Simulation summary

hybrid DFT (HSE06) predicts that Si3As4 [P-43m, no. 215] has a calculated minimum vertical gap between the valence and conduction bands of 1.02 eV.
r2SCAN+U predicts that MnRhZrO5 [P-1, no. 2] has a magnetic moment of 0.25 μB/atom.
rev-vdW-DF2 gives boron thiophosphate [P-42c, no. 112] a magnetic moment of 0.00 μB/atom.
r2SCAN+U predicts that Ca4NiO5 [Imm2, no. 44] has a largest local moment of 1.65 Bohr magnetons, a saturation magnetisation μ_0M_s of 0.00 T and an energy by which FM order is favored over the best competing order of -30 meV per magnetic atom.
r2SCAN+U+rVV10 gives K4AgCuSiF12 [P2/m, no. 10] (remark: not an altermagnet) a current spin polarization along the optimal direction of 0.00 %, a largest altermagnetic band splitting of 0.00 eV and a mean altermagnetic band splitting of 0.000 eV.
r2SCAN+rVV10 predicts that Nb2S5 [P21/m, no. 11] has a mass density of 4.21 g/cc.
DFT (r2SCAN) gives B27 hafnium monoboride a mass density of 12.17 g/cc, a cohesive energy of 7.07 eV per atom and a DOS(EF) of 0.371 per eV per atom. When it is measured, the density is 12.19 g/cm³ (orthorhombic).
r2SCAN+U predicts that FeTiO3F [Cc, no. 9] has an E_f of -2.70 eV per atom.
DFT (r2SCAN) gives BaGeAs2(1 0 2) surface [I-42d, no. 122] a specific surface energy of 0.54 J m-2.
DFT (r2SCAN) gives ZrTi2N4 [Pnma] an E_f of -1.69 eV per atom.
r2SCAN+rVV10 predicts that BeCN2 [Cmc21, no. 36] has an E_f of -0.65 eV per atom.
r2SCAN+rVV10 gives VS [P63/mmc] an E_f of -1.34 eV per atom. In the lab, VS (P63/mmc) shows a formation enthalpy of -188 kJ/mol (B8, 298 K).
DFT (r2SCAN) predicts that Zr3O(11-22) surface [P6322, no. 182] has a specific surface energy of 1.97 J m-2.
DFT (r2SCAN) predicts that YPdSbO5 [P21/c, no. 14] (no spin) has an atomic volume of 12.4 Å3/atom.
derived from G0W0 from HSE06 predicts that Sr2CdO3 [P-3m1, no. 164] has an Eg(G0W0) − Eg(HSE06) of 0.80 eV.
DFT (PBEsol) predicts that Hf4Mo3Mn5 [P-6m2, no. 187] (remark: the magnetic order is undecided) has a magnetic moment of 0.00 μB/atom.
r2SCAN+rVV10 gives Ca6Mg3SiSb2N2 [P-3m1] a bulk modulus B of 56 GPa.
r2SCAN+rVV10 gives In2V2Te5 [P3m1, no. 156] an atomic volume of 29.0 Å3/atom.
DFT (r2SCAN) gives TiCo3B [P4/mbm, no. 127] a shear modulus G of 131 GPa and a Young's modulus E of 331 GPa.
hybrid DFT (HSE06) predicts that KBiMgIrO6 [R3, no. 146] (remark: the magnetic order is undecided) has a largest local moment of 1.14 Bohr magnetons, a saturation magnetisation μ_0M_s of 0.00 T and an energy by which FM order is favored over the best competing order of -43 meV per magnetic atom.
DFT (r2SCAN) predicts that LiTaNb2N4 [Pnnm, no. 58] has a mass density of 8.79 g/cc, an E_hull (compound itself excluded from the hull) of -28 meV per atom, a cohesive energy of 6.57 eV per atom and a DOS(EF) of 0.04 per eV per atom.
the RPA on the bulk modulus (on r2SCAN's orbitals) predicts that ThZr3Pt4 [Pmm2, no. 25] has a random phase approximation (RPA) bulk modulus B of 178 GPa.
DFT (r2SCAN) predicts that Li3In2Se4F [Cm, no. 8] has a mass density of 4.15 g/cc, an E_hull (compound itself excluded from the hull) of 48 meV per atom and a cohesive energy of 3.48 eV per atom.
r2SCAN+U gives Lu8Cu4Mn3FeO20 [Pm, no. 6] a bulk modulus B of 149 GPa.
DFT (r2SCAN) gives Cu2Au4O3 [C2, no. 5] an atomic volume of 13.2 Å3/atom.
hybrid DFT (HSE06) predicts that Y3O3TeCl [P4/nmm, no. 129] has a calculated band gap of 1.69 eV.
DFT (r2SCAN) gives GeV2O7 [C2/c, no. 15] a magnetic moment of 0.00 μB/atom.
DFT (r2SCAN) predicts that Tm2FeC4 [Ibam, no. 72] (remark: 4f levels left out) has a calculated band gap of 0.00 eV.
r2SCAN+U predicts that Mn2ScWO6 [P1, no. 1] has a shear modulus G of 72 GPa and a Young's modulus E of 191 GPa.
DFT (r2SCAN) gives FeRh3Al4 [Im-3m, no. 229] (remark: the magnetic order is undecided) a magnetic moment of 0.00 μB/atom.
DFT (r2SCAN) predicts that Cr3Fe3Si2B [P-62m, no. 189] has a mass density of 6.51 g/cc, an E_hull (compound itself excluded from the hull) of 104 meV per atom, a cohesive energy of 4.60 eV per atom and a DOS(EF) of 0.49 per eV per atom.
r2SCAN+rVV10 gives Be4As2S [I-4m2, no. 119] a shear modulus G of 69 GPa and a Young's modulus E of 164 GPa.